r²SCAN gives Ti on Ga's site in zinc-blende GaP (F-43m) (charge +1, atom: P with 1 Ti at 2.39 Å and 3 Ga at 2.39 Å, 2.4 Å from the defect) a QTAIM atomic charge of P in the ground state of -0.96 e and a Δq_Bader(P) relative to the pristine bulk of -0.16 e.